When cubic ordered LaSe0.75S0.25 (Pm-3m, cubic) is calculated with DFT-r2SCAN, the Hill shear modulus is 36.47 GPa, the Hill Young's modulus E_H is 94.25 GPa, the elastic constant C11 is 185.8 GPa, the elastic constant C12 is 20.49 GPa and the elastic constant C44 is 19.55 GPa.
When ilmenite-type zinc metagermanate (R-3, rhombohedral) is calculated with MACE-MPA-0 (machine-learned potential), the Hill shear modulus is 46.92 GPa, the Hill Young's modulus E_H is 128.3 GPa, the elastic constant C11 is 316.7 GPa, the elastic constant C12 is 141.5 GPa, the elastic constant C13 is 82.21 GPa and the elastic constant C33 is 239.0 GPa.
We ran DFT-PBEsol on In2AlSbAs2 (Imm2) and found that its Hill shear modulus is 27.66 GPa, its Hill Young's modulus E_H is 71.13 GPa, its Poisson's ratio (Hill) is 0.286, its estimated Vickers hardness (empirical correlation) is 4.176 GPa, its isotropic aggregate V_P is 4.230 km s⁻¹ and its polycrystalline transverse sound velocity is 2.317 km s⁻¹.
When Heusler MnNi2Sn (Fm-3m, cubic) is calculated with PET-OMat-S (machine-learned potential), the Hill shear modulus is 30.41 GPa, the Hill Young's modulus E_H is 85.12 GPa, the elastic constant C11 is 146.0 GPa, the elastic constant C12 is 138.8 GPa, the elastic constant C44 is 84.93 GPa and the Poisson's ratio (Hill) is 0.400.
We ran PET-OMat-S (machine-learned potential) on monoclinic VW4Ge3Si7 (Cm, monoclinic) and found that its Hill shear modulus is 141.3 GPa and its Hill Young's modulus E_H is 340.0 GPa.
When Hf3Si3N8 (R3) is calculated with PET-OMat-S+D3(BJ) (machine-learned potential), the Hill shear modulus is 80.85 GPa, the Hill Young's modulus E_H is 206.2 GPa, the elastic constant C11 is 235.9 GPa, the elastic constant C12 is 91.30 GPa, the elastic constant C13 is 93.82 GPa and the elastic constant C33 is 372.1 GPa.
We ran DFT-PBEsol on orthorhombic SnHfO4 (Cmmm, orthorhombic) and found that its Hill shear modulus is 97.05 GPa, its Hill Young's modulus E_H is 252.1 GPa, its Poisson's ratio (Hill) is 0.299, its isotropic aggregate V_P is 6.452 km s⁻¹ and its polycrystalline transverse sound velocity is 3.457 km s⁻¹.
When hexagonal BaBi2 (P6/mmm, hexagonal) is calculated with PET-MAD-S 1.6 (machine-learned potential), the Hill shear modulus is 9.37 GPa, the Hill Young's modulus E_H is 25.28 GPa, the elastic constant C11 is 58.10 GPa, the elastic constant C12 is 44.19 GPa, the elastic constant C13 is 9.60 GPa and the elastic constant C33 is 33.89 GPa.